First-principles data

At the HSE06@PBE level, OsSnTe (space group Pmn21) shows a calculated band-gap energy of 0.95 eV.
Experiment gives unstrained HfO2 (phase not stated) a band gap of 5.5 eV. According to DFT (PBE), t-HfO2 (+1.6% biaxial (001) strain at constant perpendicular cell length) has a calculated band-gap energy of 4.34 eV.
At the PBE+D3(BJ) level, TaMoSe4 (space group P-3m1) shows a formation energy from the elements of -0.73 eV atom⁻¹.
At the HSE06 hybrid DFT level, a sheet of Ti2S3Se shows an electron affinity (EA) of 5.48 eV.
At the DFT (PBEsol) level, WTaSi4 (space group Cmmm) (remark: doubtful: it includes the strain energy of another functional's geometry) shows a formation energy from the elements of -0.47 eV atom⁻¹.
At the DFT (PBEsol) level, a sheet of SnReS2Se2 shows an electronic density of states near the Fermi level (within about 0.2 eV) of 0.229 states/eV per atom.
At the r2SCAN meta-GGA level, NiAl2 (space group Fm-3m) shows a crystallographic density Dx of 4.186 g/cm³, an average nearest-neighbor distance of 2.439 Å, a unit-cell parameter a of 5.633 Å and a mean distance d_avg of the 8 nearest atoms from the Ni site of 2.439 Å.
According to r2SCAN+D3(BJ)-ATM, Ru2Nb3N5 (space group R-3m) (remark: doubtful: it includes the strain energy of another functional's geometry) has a formation energy from the elements of -0.53 eV atom⁻¹.